DFT results

Q: What does r2SCAN meta-GGA give for an O atom (bonded to 3 Ga; 2.99 Å from the defect) at an O vacancy holding one H (charge +1; as H on metal; the missing O was bonded to 2 Ga and 1 Zn; nearest metals Ga at 1.7 Å, Zn at 3.0 Å, Ga at 3.0 Å, Ga at 3.2 Å and Ga at 3.5 Å) in amorphous Ga-Zn oxide (Ga:Zn = 2:1) (remark: not checked against measurements; a learned potential made the glass; includes a lasting rearrangement of the glass; without the cell's charged background, about 0.2 eV higher per unit of positive charge; with the core hole its sign may differ)?
A: The initial-state O 1s core-level binding energy shift relative to the O average in the defect-free film is 0.25 eV and the ΔE_B(O 1s, initial state) with respect to the same site in the defect-free cell is -0.16 eV.

Task: estimate the r2SCAN meta-GGA result for an O atom (bonded to 3 Ga; 2.60 Å from the defect) at interstitial H (charge -1; as H on metal; nearest metals Ga at 1.7 Å, Ga at 1.9 Å, Ga at 2.8 Å, Ga at 3.2 Å and Ga at 3.3 Å) in Ga2O3 with an amorphous structure (remark: not checked against measurements; a learned potential made the glass; usually not the lowest form at this charge; without the cell's charged background, about 0.2 eV higher per unit of positive charge; with the core hole its sign may differ).
Answer: initial-state O 1s core-level binding energy shift relative to the O average in the defect-free film -0.33 eV and ΔE_B(O 1s, initial state) with respect to the same site in the defect-free cell -0.14 eV

Task: estimate the r2SCAN meta-GGA result for an O atom (neighbours In at 2.01 Å (which has 5 O), In at 2.08 Å (5 O), In at 2.09 Å (5 O); 2.44 Å from the defect) at an O vacancy (charge +2; the missing O was bonded to 3 In; nearest metals In at 2.1 Å, In at 2.2 Å, In at 2.4 Å, In at 2.8 Å and In at 3.3 Å) in amorphous In2O3 (remark: not checked against measurements; a learned potential made the glass; without the cell's charged background, about 0.2 eV higher per unit of positive charge; with the core hole its sign may differ).
Answer: initial-state O 1s core-level binding energy shift relative to the O average in the defect-free film 0.11 eV and ΔE_B(O 1s, initial state) with respect to the same site in the defect-free cell 0.81 eV

Q: What does r2SCAN meta-GGA give for an O atom (bonded to 1 In, 1 Ga and 2 Zn; 2.59 Å from the defect) at interstitial H (charge -1; as a hydroxyl; nearest metals Zn at 2.2 Å, In at 2.4 Å, Zn at 2.4 Å, Zn at 2.7 Å and Zn at 3.0 Å) in amorphous 1:1:2 indium-gallium-zinc oxide (remark: not checked against measurements; a learned potential made the glass; it may ionize in a larger cell; metals trap two of the electrons, and in HSE06 such forms are almost never as stable as charge +1; without the cell's charged background, about 0.2 eV higher per unit of positive charge; with the core hole its sign may differ)?
A: The initial-state O 1s core-level binding energy shift relative to the O average in the defect-free film is -0.10 eV and the ΔE_B(O 1s, initial state) with respect to the same site in the defect-free cell is -0.17 eV.

Q: What does r2SCAN meta-GGA give for an O atom (neighbours Zn at 1.88 Å (which has 3 O), Zn at 1.95 Å (4 O), Zn at 1.99 Å (4 O), Zn at 2.00 Å (4 O); 3.8 Å from the defect) at an O vacancy with one H 3.4 Å away (charge -1; as H on metal; the missing O was bonded to 3 In and 1 Zn; the metals nearest to the vacant site are In at 1.7 Å, Zn at 2.0 Å, Zn at 2.2 Å, Zn at 2.7 Å and Zn at 3.0 Å) in amorphous indium zinc oxide with an atomic In:Zn ratio of 1:3 (remark: not checked against measurements; a learned potential made the glass; it may ionize in a larger cell; metals trap two of the electrons, and in HSE06 such forms are almost never as stable as charge +1; without the cell's charged background, about 0.2 eV higher per unit of positive charge; with the core hole its sign may differ)?
A: The initial-state O 1s core-level binding energy shift relative to the O average in the defect-free film is 0.61 eV and the ΔE_B(O 1s, initial state) with respect to the same site in the defect-free cell is 0.43 eV.

Task: estimate the r2SCAN meta-GGA result for an O atom (bonded to 2 In and 1 Zn; 3.03 Å from the defect) at interstitial H (charge -1; as a hydroxyl; nearest metals Zn at 2.4 Å, In at 2.5 Å, Zn at 2.6 Å, In at 2.7 Å and Zn at 2.7 Å) in amorphous indium zinc oxide with an atomic In:Zn ratio of 1:2 (remark: not checked against measurements; a learned potential made the glass; it may ionize in a larger cell; metals trap two of the electrons, and in HSE06 such forms are almost never as stable as charge +1; without the cell's charged background, about 0.2 eV higher per unit of positive charge; with the core hole its sign may differ).
Answer: initial-state O 1s core-level binding energy shift relative to the O average in the defect-free film -0.01 eV and ΔE_B(O 1s, initial state) with respect to the same site in the defect-free cell 0.41 eV

Q: What does r2SCAN meta-GGA give for an O atom (bonded to 4 In; 3.24 Å from the defect) at interstitial H (charge -1; as a hydroxyl; nearest metals In at 2.5 Å, Zn at 2.5 Å, In at 2.6 Å, In at 2.7 Å and In at 3.0 Å) in amorphous indium zinc oxide with an atomic In:Zn ratio of 2:1 (remark: not checked against measurements; a learned potential made the glass; it may ionize in a larger cell; metals trap two of the electrons, and in HSE06 such forms are almost never as stable as charge +1; without the cell's charged background, about 0.2 eV higher per unit of positive charge; with the core hole its sign may differ)?
A: The initial-state O 1s core-level binding energy shift relative to the O average in the defect-free film is 0.76 eV and the ΔE_B(O 1s, initial state) with respect to the same site in the defect-free cell is 0.19 eV.

Task: estimate the r2SCAN meta-GGA result for an O atom (bonded to 2 In and 1 Zn; to 3 In and 1 Zn without the defect; 3.30 Å from the defect) at an O vacancy (charge 0; the missing O was bonded to 1 In and 3 Zn; nearest metals In at 1.5 Å, Zn at 1.9 Å, Zn at 2.2 Å, Zn at 2.9 Å and Zn at 3.3 Å) in amorphous indium zinc oxide with an atomic In:Zn ratio of 1:1 (remark: not checked against measurements; a learned potential made the glass; with the core hole its sign may differ).
Answer: initial-state O 1s core-level binding energy shift relative to the O average in the defect-free film -0.09 eV and ΔE_B(O 1s, initial state) with respect to the same site in the defect-free cell -0.54 eV

Task: estimate the r2SCAN meta-GGA result for an O atom (bonded to 1 In and 2 Ga; 3.81 Å from the defect) at an O vacancy (charge 0; the missing O was bonded to 1 In and 2 Ga; nearest metals Ga at 1.6 Å, In at 1.7 Å, Ga at 2.2 Å, Zn at 2.9 Å and In at 3.1 Å) in amorphous 2:3:1 indium-gallium-zinc oxide (remark: not checked against measurements; a learned potential made the glass; with the core hole its sign may differ).
Answer: initial-state O 1s core-level binding energy shift relative to the O average in the defect-free film -0.30 eV and ΔE_B(O 1s, initial state) with respect to the same site in the defect-free cell -0.15 eV

Q: What does r2SCAN meta-GGA give for an O atom (bonded to 2 In and 1 Ga; 3.62 Å from the defect) at interstitial H (charge -1; as a hydroxyl; nearest metals Zn at 2.4 Å, In at 2.7 Å, In at 3.1 Å, Ga at 3.1 Å and Ga at 3.2 Å) in amorphous 4:1:1 indium-gallium-zinc oxide (remark: not checked against measurements; a learned potential made the glass; it may ionize in a larger cell; metals trap two of the electrons, and in HSE06 such forms are almost never as stable as charge +1; includes a lasting rearrangement of the glass; without the cell's charged background, about 0.2 eV higher per unit of positive charge; with the core hole its sign may differ)?
A: The initial-state O 1s core-level binding energy shift relative to the O average in the defect-free film is -0.17 eV and the ΔE_B(O 1s, initial state) with respect to the same site in the defect-free cell is 0.07 eV.

Q: What does r2SCAN meta-GGA give for an O atom (bonded to 4 Zn; 3.22 Å from the defect) at an O vacancy holding one H (charge +1; as H on metal; the missing O was bonded to 1 Ga and 3 Zn; nearest metals Zn at 1.7 Å, Zn at 2.3 Å, Zn at 2.5 Å, Zn at 2.6 Å and Ga at 3.3 Å) in amorphous gallium zinc oxide with an atomic Ga:Zn ratio of 1:2 (remark: not checked against measurements; a learned potential made the glass; includes a lasting rearrangement of the glass; without the cell's charged background, about 0.2 eV higher per unit of positive charge; with the core hole its sign may differ)?
A: The initial-state O 1s core-level binding energy shift relative to the O average in the defect-free film is 0.27 eV and the ΔE_B(O 1s, initial state) with respect to the same site in the defect-free cell is 0.33 eV.

Q: What does r2SCAN meta-GGA give for an O atom (bonded to 3 In; 3.93 Å from the defect) at an O vacancy (charge +2; the missing O was bonded to 4 In; nearest metals In at 2.0 Å, In at 2.5 Å, In at 2.9 Å, In at 3.0 Å and Zn at 3.2 Å) in amorphous In-Zn oxide (In:Zn = 5:1) (remark: not checked against measurements; a learned potential made the glass; includes a lasting rearrangement of the glass; without the cell's charged background, about 0.2 eV higher per unit of positive charge; with the core hole its sign may differ)?
A: The initial-state O 1s core-level binding energy shift relative to the O average in the defect-free film is -0.01 eV and the ΔE_B(O 1s, initial state) with respect to the same site in the defect-free cell is -0.45 eV.

Task: estimate the r2SCAN meta-GGA result for an O atom (bonded to 1 In and 2 Ga; 2.98 Å from the defect) at an O vacancy with one H 3.7 Å away (charge -1; as H on metal; the missing O was bonded to 1 In, 1 Ga and 2 Zn; the metals nearest to the vacant site are Ga at 1.2 Å, Ga at 1.7 Å, Ga at 2.8 Å, Zn at 3.0 Å and In at 3.3 Å) in amorphous InGaZnO4 generated with a cooling rate of 3 K/ps (remark: not checked against measurements; a learned potential made the glass; it may ionize in a larger cell; metals trap two of the electrons, and in HSE06 such forms are almost never as stable as charge +1; without the cell's charged background, about 0.2 eV higher per unit of positive charge; with the core hole its sign may differ).
Answer: initial-state O 1s core-level binding energy shift relative to the O average in the defect-free film 0.20 eV and ΔE_B(O 1s, initial state) with respect to the same site in the defect-free cell -0.02 eV

Task: estimate the r2SCAN meta-GGA result for an O atom (bonded to 2 Ga and 2 Zn; to 1 Ga and 2 Zn without the defect; 3.30 Å from the defect) at interstitial H (charge -1; as a hydroxyl; nearest metals Zn at 2.2 Å, Zn at 2.3 Å, Ga at 2.4 Å, Ga at 2.5 Å and Zn at 2.6 Å) in amorphous gallium zinc oxide with an atomic Ga:Zn ratio of 1:1 (remark: not checked against measurements; a learned potential made the glass; metals trap two of the electrons; includes a lasting rearrangement of the glass; without the cell's charged background, about 0.2 eV higher per unit of positive charge; with the core hole its sign may differ).
Answer: initial-state O 1s core-level binding energy shift relative to the O average in the defect-free film -0.01 eV and ΔE_B(O 1s, initial state) with respect to the same site in the defect-free cell -0.15 eV

Task: estimate the r2SCAN meta-GGA result for an O atom (bonded to 2 In and 1 Zn; to 3 In and 1 Zn without the defect; 2.39 Å from the defect) at an O vacancy (charge +2; the missing O was bonded to 3 In and 1 Zn; nearest metals In at 2.3 Å, In at 2.4 Å, In at 2.7 Å, Zn at 2.8 Å and Zn at 3.2 Å) in amorphous In-Zn oxide (In:Zn = 1:5) (remark: not checked against measurements; a learned potential made the glass; without the cell's charged background, about 0.2 eV higher per unit of positive charge; with the core hole its sign may differ).
Answer: initial-state O 1s core-level binding energy shift relative to the O average in the defect-free film 0.51 eV and ΔE_B(O 1s, initial state) with respect to the same site in the defect-free cell 0.56 eV

Q: What does r2SCAN meta-GGA give for an O atom (bonded to 3 Ga; 3.90 Å from the defect) at an O vacancy holding one H (charge -1; as H on metal; the missing O was bonded to 3 Ga; nearest metals Ga at 1.6 Å, Ga at 2.1 Å, Ga at 2.9 Å, In at 3.1 Å and In at 3.4 Å) in amorphous indium gallium oxide with an atomic In:Ga ratio of 1:2 (remark: not checked against measurements; a learned potential made the glass; metals trap two of the electrons, and in HSE06 such forms are almost never as stable as charge +1; includes a lasting rearrangement of the glass; without the cell's charged background, about 0.2 eV higher per unit of positive charge; with the core hole its sign may differ)?
A: The initial-state O 1s core-level binding energy shift relative to the O average in the defect-free film is 0.23 eV and the ΔE_B(O 1s, initial state) with respect to the same site in the defect-free cell is 0.24 eV.

Q: What does r2SCAN meta-GGA give for an O atom (bonded to 1 In and 2 Ga; 3.22 Å from the defect) at an O vacancy holding two H (charge +2; as one H on metal and a hydroxyl; the missing O was bonded to 1 In and 2 Ga; nearest metals Ga at 1.8 Å, Ga at 1.9 Å, In at 2.5 Å, Ga at 3.2 Å and Ga at 3.6 Å) in amorphous In-Ga oxide (In:Ga = 1:5) (remark: not checked against measurements; a learned potential made the glass; without the cell's charged background, about 0.2 eV higher per unit of positive charge; with the core hole its sign may differ)?
A: The initial-state O 1s core-level binding energy shift relative to the O average in the defect-free film is -0.31 eV and the ΔE_B(O 1s, initial state) with respect to the same site in the defect-free cell is 0.44 eV.

Q: What does r2SCAN meta-GGA give for an O atom (bonded to 1 Ga and 3 Zn; to 1 Ga and 2 Zn without the defect; 2.61 Å from the defect) at an O vacancy (charge +2; the missing O was bonded to 1 In and 3 Zn; nearest metals Zn at 2.2 Å, Zn at 2.2 Å, Zn at 2.3 Å, In at 2.4 Å and Zn at 3.0 Å) in amorphous In-Ga-Zn oxide (In:Ga:Zn = 1:3:6) (remark: not checked against measurements; a learned potential made the glass; includes a lasting rearrangement of the glass; without the cell's charged background, about 0.2 eV higher per unit of positive charge; with the core hole its sign may differ)?
A: The initial-state O 1s core-level binding energy shift relative to the O average in the defect-free film is 0.16 eV and the ΔE_B(O 1s, initial state) with respect to the same site in the defect-free cell is 0.51 eV.

Q: What does r2SCAN meta-GGA give for an O atom (bonded to 2 Ga and 1 Zn; 2.56 Å from the defect) at interstitial H (charge +1; as a hydroxyl; nearest metals Ga at 2.2 Å, Zn at 2.4 Å, Ga at 2.7 Å, In at 2.8 Å and In at 2.9 Å) in amorphous In-Ga-Zn oxide (In:Ga:Zn = 1:4:1) (remark: not checked against measurements; a learned potential made the glass; without the cell's charged background, about 0.2 eV higher per unit of positive charge; with the core hole its sign may differ)?
A: The initial-state O 1s core-level binding energy shift relative to the O average in the defect-free film is -0.21 eV and the ΔE_B(O 1s, initial state) with respect to the same site in the defect-free cell is 0.11 eV.

Task: estimate the r2SCAN meta-GGA result for an O atom (bonded to 1 In, 1 Ga and 1 Zn; 2.87 Å from the defect) at interstitial H (charge -1; as H on metal; nearest metals Zn at 1.7 Å, Ga at 1.9 Å, Zn at 2.4 Å, Ga at 2.5 Å and In at 3.4 Å) in amorphous 1:2:1 indium-gallium-zinc oxide (remark: not checked against measurements; a learned potential made the glass; usually not the lowest form at this charge; without the cell's charged background, about 0.2 eV higher per unit of positive charge; with the core hole its sign may differ).
Answer: initial-state O 1s core-level binding energy shift relative to the O average in the defect-free film -0.11 eV and ΔE_B(O 1s, initial state) with respect to the same site in the defect-free cell -0.16 eV

Task: estimate the r2SCAN meta-GGA result for an O atom (bonded to 4 In; 3.59 Å from the defect) at interstitial H (charge -1; as a hydroxyl; nearest metals In at 2.8 Å, In at 2.8 Å, In at 3.0 Å, In at 3.0 Å and In at 3.2 Å) in amorphous In-Ga oxide (In:Ga = 2:1) (remark: not checked against measurements; a learned potential made the glass; metals trap two of the electrons, and in HSE06 such forms are almost never as stable as charge +1; includes a lasting rearrangement of the glass; without the cell's charged background, about 0.2 eV higher per unit of positive charge; with the core hole its sign may differ).
Answer: initial-state O 1s core-level binding energy shift relative to the O average in the defect-free film -0.42 eV and ΔE_B(O 1s, initial state) with respect to the same site in the defect-free cell 0.06 eV

Task: estimate the r2SCAN meta-GGA result for an O atom (neighbours Ga at 1.91 Å (which has 4 O), Zn at 1.96 Å (4 O), Zn at 2.11 Å (4 O), In at 2.20 Å (5 O); 2.18 Å from the defect) at an O vacancy (charge +2; the missing O was bonded to 3 Ga and 1 Zn; nearest metals Ga at 2.1 Å, Ga at 2.3 Å, Ga at 2.3 Å, Zn at 2.4 Å and Ga at 3.0 Å) in amorphous 1:3:2 indium-gallium-zinc oxide (remark: not checked against measurements; a learned potential made the glass; without the cell's charged background, about 0.2 eV higher per unit of positive charge; with the core hole its sign may differ).
Answer: initial-state O 1s core-level binding energy shift relative to the O average in the defect-free film 0.89 eV and ΔE_B(O 1s, initial state) with respect to the same site in the defect-free cell 0.92 eV

Task: estimate the r2SCAN meta-GGA result for an O atom (of a hydroxyl; neighbours Ga at 1.92 Å (which has 4 O), In at 2.15 Å (4 O); H at 0.987 Å; 0.99 Å from the defect) at an O vacancy holding two H (charge +2; as one H on metal and a hydroxyl; the missing O was bonded to 3 In and 1 Ga; nearest metals In at 2.0 Å, In at 2.2 Å, Ga at 2.4 Å, In at 2.8 Å and In at 3.8 Å) in amorphous indium gallium oxide with an atomic In:Ga ratio of 1:1 (remark: not checked against measurements; a learned potential made the glass; without the cell's charged background, about 0.2 eV higher per unit of positive charge; with the core hole its sign may differ).
Answer: initial-state O 1s core-level binding energy shift relative to the O average in the defect-free film 1.06 eV and ΔE_B(O 1s, initial state) with respect to the same site in the defect-free cell 0.92 eV

Task: estimate the r2SCAN meta-GGA result for an O atom (of a hydroxyl; neighbours Zn at 1.98 Å (which has 4 O), Zn at 2.00 Å (4 O), In at 2.20 Å (5 O); H at 1.007 Å; 1.01 Å from the defect) at interstitial H (charge +1; as a hydroxyl; nearest metals Zn at 2.4 Å, Zn at 2.4 Å, In at 2.6 Å, Ga at 2.7 Å and In at 2.9 Å) in amorphous 5:1:6 indium-gallium-zinc oxide (remark: not checked against measurements; a learned potential made the glass; without the cell's charged background, about 0.2 eV higher per unit of positive charge; with the core hole its sign may differ).
Answer: initial-state O 1s core-level binding energy shift relative to the O average in the defect-free film 1.30 eV and ΔE_B(O 1s, initial state) with respect to the same site in the defect-free cell 1.73 eV